Relaxed structures from a DFT study of PtAl2 (Fm-3m); fluorite-type structure, in shear on (110) along [1-10]

They can include metastable forms, forms that only their symmetry keeps from distorting, and reference structures, such as a clean host or a free molecule. Many lattices were held, and may come from another functional.

The crystal (PtAl2), relaxed in r2SCAN with its shear strain held at 1.4% and its other strains free:
{"group": "Fmmm", "cell": {"a": 5.858, "b": 5.899, "c": 5.94}, "sites": [["Al", "8f", 0.25, 0.25, 0.25], ["Pt", "4a", 0, 0, 0]]}

The crystal (PtAl2), relaxed in r2SCAN with its shear strain held at 3.5% and its other strains free:
{"group": "C2/m", "cell": {"a": 5.8, "b": 5.892, "c": 4.173, "beta": 133.97}, "sites": [["Al", "4h", 0, 0.2501, 0.5], ["Pt", "2a", 0, 0, 0]]}

The crystal (PtAl2), relaxed in r2SCAN with its shear strain held at 7% and its other strains free:
{"group": "C2/m", "cell": {"a": 5.709, "b": 5.875, "c": 4.178, "beta": 132.9}, "sites": [["Al", "4h", 0, 0.2505, 0.5], ["Pt", "2a", 0, 0, 0]]}

The crystal (PtAl2), relaxed in r2SCAN with its shear strain held at 10.5% and its other strains free:
{"group": "C2/m", "cell": {"a": 5.625, "b": 5.846, "c": 4.185, "beta": 131.78}, "sites": [["Al", "4h", 0, 0.2511, 0.5], ["Pt", "2a", 0, 0, 0]]}

The crystal (PtAl2), relaxed in r2SCAN with its shear strain held at 14% and its other strains free:
{"group": "C2/m", "cell": {"a": 5.549, "b": 5.806, "c": 4.197, "beta": 130.63}, "sites": [["Al", "4h", 0, 0.2518, 0.5], ["Pt", "2a", 0, 0, 0]]}

The crystal (PtAl2), relaxed in r2SCAN with its shear strain held at 17.5% and its other strains free:
{"group": "C2/m", "cell": {"a": 5.478, "b": 5.759, "c": 4.211, "beta": 129.46}, "sites": [["Al", "4h", 0, 0.2525, 0.5], ["Pt", "2a", 0, 0, 0]]}

The crystal (PtAl2), relaxed in r2SCAN with its shear strain held at 21% and its other strains free:
{"group": "C2/m", "cell": {"a": 5.404, "b": 5.72, "c": 4.222, "beta": 128.26}, "sites": [["Al", "4h", 0, 0.2532, 0.5], ["Pt", "2a", 0, 0, 0]]}

The crystal (PtAl2), relaxed in r2SCAN with its shear strain held at 24.5% and its other strains free:
{"group": "C2/m", "cell": {"a": 5.333, "b": 5.683, "c": 4.231, "beta": 127.0}, "sites": [["Al", "4h", 0, 0.2541, 0.5], ["Pt", "2a", 0, 0, 0]]}

The crystal (PtAl2), relaxed in r2SCAN with its shear strain held at 28% and its other strains free:
{"group": "C2/m", "cell": {"a": 5.262, "b": 5.653, "c": 4.239, "beta": 125.7}, "sites": [["Al", "4h", 0, 0.255, 0.5], ["Pt", "2a", 0, 0, 0]]}

The crystal (PtAl2), relaxed in r2SCAN with its shear strain held at 31.5% and its other strains free:
{"group": "C2/m", "cell": {"a": 5.194, "b": 5.623, "c": 4.247, "beta": 124.39}, "sites": [["Al", "4h", 0, 0.2555, 0.5], ["Pt", "2a", 0, 0, 0]]}

The crystal (PtAl2), relaxed in r2SCAN with its shear strain held at 35% and its other strains free:
{"group": "C2/m", "cell": {"a": 5.129, "b": 5.604, "c": 4.245, "beta": 122.89}, "sites": [["Al", "4h", 0, 0.2565, 0.5], ["Pt", "2a", 0, 0, 0]]}

The crystal (PtAl2), relaxed in r2SCAN with its shear strain held at 38.5% and its other strains free:
{"group": "C2/m", "cell": {"a": 5.065, "b": 5.603, "c": 4.227, "beta": 121.16}, "sites": [["Al", "4h", 0, 0.2581, 0.5], ["Pt", "2a", 0, 0, 0]]}

The crystal (PtAl2), relaxed in r2SCAN with its shear strain held at 42% and its other strains free:
{"group": "C2/m", "cell": {"a": 5.004, "b": 5.639, "c": 4.18, "beta": 119.02}, "sites": [["Al", "4h", 0, 0.261, 0.5], ["Pt", "2a", 0, 0, 0]]}

The crystal (PtAl2), relaxed in r2SCAN with its shear strain held at 45.5% and its other strains free:
{"group": "C2/m", "cell": {"a": 4.662, "b": 7.001, "c": 2.889, "beta": 102.27}, "sites": [["Al", "4h", 0, 0.3198, 0.5], ["Pt", "2a", 0, 0, 0]]}

The crystal (PtAl2), relaxed in r2SCAN with its shear strain held at 43.75% and its other strains free:
{"group": "C2/m", "cell": {"a": 4.973, "b": 5.703, "c": 4.117, "beta": 117.44}, "sites": [["Al", "4h", 0, 0.2643, 0.5], ["Pt", "2a", 0, 0, 0]]}

The crystal (PtAl2), relaxed in r2SCAN with its shear strain held at 44.63% and its other strains free:
{"group": "C2/m", "cell": {"a": 4.66, "b": 6.988, "c": 2.902, "beta": 102.91}, "sites": [["Al", "4h", 0, 0.3192, 0.5], ["Pt", "2a", 0, 0, 0]]}

The crystal (PtAl2), relaxed in r2SCAN with its shear strain held at 43.75% and its other strains free:
{"group": "C2/m", "cell": {"a": 4.667, "b": 6.981, "c": 2.91, "beta": 103.45}, "sites": [["Al", "4h", 0, 0.3188, 0.5], ["Pt", "2a", 0, 0, 0]]}

The crystal (PtAl2), relaxed in r2SCAN with its shear strain held at 42.87% and its other strains free:
{"group": "C2/m", "cell": {"a": 4.986, "b": 5.682, "c": 4.139, "beta": 118.13}, "sites": [["Al", "4h", 0, 0.2632, 0.5], ["Pt", "2a", 0, 0, 0]]}

The crystal (PtAl2), relaxed in PBEsol with its shear strain held at 1.4% and its other strains free:
{"group": "Fmmm", "cell": {"a": 5.855, "b": 5.896, "c": 5.938}, "sites": [["Al", "8f", 0.25, 0.25, 0.25], ["Pt", "4a", 0, 0, 0]]}

The crystal (PtAl2), relaxed in PBEsol with its shear strain held at 3.5% and its other strains free:
{"group": "C2/m", "cell": {"a": 5.797, "b": 5.889, "c": 4.171, "beta": 133.97}, "sites": [["Al", "4h", 0, 0.2501, 0.5], ["Pt", "2a", 0, 0, 0]]}

The crystal (PtAl2), relaxed in PBEsol with its shear strain held at 7% and its other strains free:
{"group": "C2/m", "cell": {"a": 5.706, "b": 5.872, "c": 4.176, "beta": 132.9}, "sites": [["Al", "4h", 0, 0.2505, 0.5], ["Pt", "2a", 0, 0, 0]]}

The crystal (PtAl2), relaxed in PBEsol with its shear strain held at 10.5% and its other strains free:
{"group": "C2/m", "cell": {"a": 5.623, "b": 5.842, "c": 4.185, "beta": 131.79}, "sites": [["Al", "4h", 0, 0.251, 0.5], ["Pt", "2a", 0, 0, 0]]}

The crystal (PtAl2), relaxed in PBEsol with its shear strain held at 14% and its other strains free:
{"group": "C2/m", "cell": {"a": 5.547, "b": 5.799, "c": 4.196, "beta": 130.64}, "sites": [["Al", "4h", 0, 0.2517, 0.5], ["Pt", "2a", 0, 0, 0]]}

The crystal (PtAl2), relaxed in PBEsol with its shear strain held at 17.5% and its other strains free:
{"group": "C2/m", "cell": {"a": 5.476, "b": 5.752, "c": 4.21, "beta": 129.46}, "sites": [["Al", "4h", 0, 0.2525, 0.5], ["Pt", "2a", 0, 0, 0]]}

The crystal (PtAl2), relaxed in PBEsol with its shear strain held at 21% and its other strains free:
{"group": "C2/m", "cell": {"a": 5.402, "b": 5.713, "c": 4.22, "beta": 128.26}, "sites": [["Al", "4h", 0, 0.2532, 0.5], ["Pt", "2a", 0, 0, 0]]}

The crystal (PtAl2), relaxed in PBEsol with its shear strain held at 24.5% and its other strains free:
{"group": "C2/m", "cell": {"a": 5.331, "b": 5.673, "c": 4.228, "beta": 126.98}, "sites": [["Al", "4h", 0, 0.2543, 0.5], ["Pt", "2a", 0, 0, 0]]}

The crystal (PtAl2), relaxed in PBEsol with its shear strain held at 28% and its other strains free:
{"group": "C2/m", "cell": {"a": 5.26, "b": 5.639, "c": 4.238, "beta": 125.72}, "sites": [["Al", "4h", 0, 0.255, 0.5], ["Pt", "2a", 0, 0, 0]]}

The crystal (PtAl2), relaxed in PBEsol with its shear strain held at 31.5% and its other strains free:
{"group": "C2/m", "cell": {"a": 5.192, "b": 5.61, "c": 4.246, "beta": 124.39}, "sites": [["Al", "4h", 0, 0.2556, 0.5], ["Pt", "2a", 0, 0, 0]]}

The crystal (PtAl2), relaxed in PBEsol with its shear strain held at 35% and its other strains free:
{"group": "C2/m", "cell": {"a": 5.127, "b": 5.59, "c": 4.243, "beta": 122.88}, "sites": [["Al", "4h", 0, 0.2567, 0.5], ["Pt", "2a", 0, 0, 0]]}

The crystal (PtAl2), relaxed in PBEsol with its shear strain held at 38.5% and its other strains free:
{"group": "C2/m", "cell": {"a": 5.062, "b": 5.592, "c": 4.221, "beta": 121.11}, "sites": [["Al", "4h", 0, 0.2584, 0.5], ["Pt", "2a", 0, 0, 0]]}

The crystal (PtAl2), relaxed in PBEsol with its shear strain held at 42% and its other strains free:
{"group": "C2/m", "cell": {"a": 4.998, "b": 5.652, "c": 4.15, "beta": 118.68}, "sites": [["Al", "4h", 0, 0.2624, 0.5], ["Pt", "2a", 0, 0, 0]]}

The crystal (PtAl2), relaxed in PBEsol with its shear strain held at 45.5% and its other strains free:
{"group": "C2/m", "cell": {"a": 4.817, "b": 6.956, "c": 2.824, "beta": 101.09}, "sites": [["Al", "4h", 0, 0.3191, 0.5], ["Pt", "2a", 0, 0, 0]]}

The crystal (PtAl2), relaxed in PBEsol with its shear strain held at 43.75% and its other strains free:
{"group": "C2/m", "cell": {"a": 4.704, "b": 6.977, "c": 2.887, "beta": 103.06}, "sites": [["Al", "4h", 0, 0.3187, 0.5], ["Pt", "2a", 0, 0, 0]]}

The crystal (PtAl2), relaxed in PBEsol with its shear strain held at 42.87% and its other strains free:
{"group": "C2/m", "cell": {"a": 4.982, "b": 5.68, "c": 4.122, "beta": 117.95}, "sites": [["Al", "4h", 0, 0.2641, 0.5], ["Pt", "2a", 0, 0, 0]]}

The crystal (PtAl2), relaxed in PBEsol with its shear strain held at 42.87% and its other strains free:
{"group": "C2/m", "cell": {"a": 4.973, "b": 5.735, "c": 4.074, "beta": 117.38}, "sites": [["Al", "4h", 0, 0.2668, 0.5], ["Pt", "2a", 0, 0, 0]]}

The crystal (PtAl2), relaxed in RPBE with its shear strain held at 1.4% and its other strains free:
{"group": "Fmmm", "cell": {"a": 5.935, "b": 5.977, "c": 6.019}, "sites": [["Al", "8f", 0.25, 0.25, 0.25], ["Pt", "4a", 0, 0, 0]]}

The crystal (PtAl2), relaxed in RPBE with its shear strain held at 3.5% and its other strains free:
{"group": "C2/m", "cell": {"a": 5.877, "b": 5.97, "c": 4.228, "beta": 133.98}, "sites": [["Al", "4h", 0, 0.2501, 0.5], ["Pt", "2a", 0, 0, 0]]}

The crystal (PtAl2), relaxed in RPBE with its shear strain held at 7% and its other strains free:
{"group": "C2/m", "cell": {"a": 5.784, "b": 5.953, "c": 4.233, "beta": 132.9}, "sites": [["Al", "4h", 0, 0.2505, 0.5], ["Pt", "2a", 0, 0, 0]]}

The crystal (PtAl2), relaxed in RPBE with its shear strain held at 10.5% and its other strains free:
{"group": "C2/m", "cell": {"a": 5.7, "b": 5.922, "c": 4.242, "beta": 131.79}, "sites": [["Al", "4h", 0, 0.251, 0.5], ["Pt", "2a", 0, 0, 0]]}

The crystal (PtAl2), relaxed in RPBE with its shear strain held at 14% and its other strains free:
{"group": "C2/m", "cell": {"a": 5.624, "b": 5.88, "c": 4.256, "beta": 130.66}, "sites": [["Al", "4h", 0, 0.2517, 0.5], ["Pt", "2a", 0, 0, 0]]}

The crystal (PtAl2), relaxed in RPBE with its shear strain held at 17.5% and its other strains free:
{"group": "C2/m", "cell": {"a": 5.55, "b": 5.836, "c": 4.269, "beta": 129.49}, "sites": [["Al", "4h", 0, 0.2525, 0.5], ["Pt", "2a", 0, 0, 0]]}

The crystal (PtAl2), relaxed in RPBE with its shear strain held at 21% and its other strains free:
{"group": "C2/m", "cell": {"a": 5.476, "b": 5.795, "c": 4.281, "beta": 128.3}, "sites": [["Al", "4h", 0, 0.2531, 0.5], ["Pt", "2a", 0, 0, 0]]}

The crystal (PtAl2), relaxed in RPBE with its shear strain held at 24.5% and its other strains free:
{"group": "C2/m", "cell": {"a": 5.405, "b": 5.756, "c": 4.29, "beta": 127.03}, "sites": [["Al", "4h", 0, 0.254, 0.5], ["Pt", "2a", 0, 0, 0]]}

The crystal (PtAl2), relaxed in RPBE with its shear strain held at 28% and its other strains free:
{"group": "C2/m", "cell": {"a": 5.332, "b": 5.726, "c": 4.297, "beta": 125.72}, "sites": [["Al", "4h", 0, 0.255, 0.5], ["Pt", "2a", 0, 0, 0]]}

The crystal (PtAl2), relaxed in RPBE with its shear strain held at 31.5% and its other strains free:
{"group": "C2/m", "cell": {"a": 5.264, "b": 5.699, "c": 4.305, "beta": 124.39}, "sites": [["Al", "4h", 0, 0.2557, 0.5], ["Pt", "2a", 0, 0, 0]]}

The crystal (PtAl2), relaxed in RPBE with its shear strain held at 35% and its other strains free:
{"group": "C2/m", "cell": {"a": 5.199, "b": 5.678, "c": 4.304, "beta": 122.91}, "sites": [["Al", "4h", 0, 0.2565, 0.5], ["Pt", "2a", 0, 0, 0]]}

The crystal (PtAl2), relaxed in RPBE with its shear strain held at 38.5% and its other strains free:
{"group": "C2/m", "cell": {"a": 5.132, "b": 5.694, "c": 4.274, "beta": 121.05}, "sites": [["Al", "4h", 0, 0.2587, 0.5], ["Pt", "2a", 0, 0, 0]]}

The crystal (PtAl2), relaxed in RPBE with its shear strain held at 42% and its other strains free:
{"group": "C2/m", "cell": {"a": 5.071, "b": 5.734, "c": 4.224, "beta": 118.88}, "sites": [["Al", "4h", 0, 0.2619, 0.5], ["Pt", "2a", 0, 0, 0]]}

The crystal (PtAl2), relaxed in RPBE with its shear strain held at 45.5% and its other strains free:
{"group": "C2/m", "cell": {"a": 5.06, "b": 6.962, "c": 2.856, "beta": 100.63}, "sites": [["Al", "4h", 0, 0.3173, 0.5], ["Pt", "2a", 0, 0, 0]]}

The crystal (PtAl2), relaxed in RPBE with its shear strain held at 43.75% and its other strains free:
{"group": "C2/m", "cell": {"a": 4.766, "b": 7.049, "c": 2.964, "beta": 103.53}, "sites": [["Al", "4h", 0, 0.3179, 0.5], ["Pt", "2a", 0, 0, 0]]}

The crystal (PtAl2), relaxed in RPBE with its shear strain held at 42.87% and its other strains free:
{"group": "C2/m", "cell": {"a": 5.052, "b": 5.774, "c": 4.184, "beta": 118.0}, "sites": [["Al", "4h", 0, 0.264, 0.5], ["Pt", "2a", 0, 0, 0]]}
